First-principles data

- CaCu<sub>8</sub>As<sub>4</sub> (I4/m), point defect Cu<sub>i</sub><sup>0</sup>, 26-atom host supercell, chemical potentials taken from the elemental phases: SevenNet-0 (machine-learned potential) formation energy E<sub>f</sub> 0.50 eV
- NbWSi<sub>2</sub>C<sub>4</sub> (P3m1): PBEsol atomic volume 11.7 Å^3/atom
- Ru2Ge (Pnma): r2SCAN atomic volume 13.8 Å^3/atom
- Cd<sub>3</sub>Zn<sub>3</sub>Te<sub>2</sub>S<sub>2</sub>Se<sub>2</sub> (Cm): PET-OMat-S (machine-learned potential) atomic volume 27.3 Å^3/atom
- HfZrRuCo (F-43m), (110) facet, film thickness 9.0 Å: r2SCAN work function φ 4.13 eV
- InGa<sub>3</sub>As<sub>2</sub>Sb<sub>2</sub> (C2), point defect Al<sub>In</sub>, 1-in-4 replacement: HSE06 lattice parameter a 13.32 Å, lattice constant b 5.998 Å, length of lattice vector c 6.000 Å, average distance from the dopant site to its 4 nearest neighbors 2.587 Å, ΔV<sub>atom</sub>/V<sub>atom</sub> -1.223 %
- Mo<sub>2</sub>C (Pnnm), (110) facet, film thickness 10.4 Å: LDA density of states within about 0.2 eV of the Fermi energy 0.662 states/eV per atom
- Zr<sub>4</sub>AuIn<sub>3</sub> (P4/mmm): MS-PBEl density of states within about 0.4 eV of the Fermi energy 0.648 states/eV per atom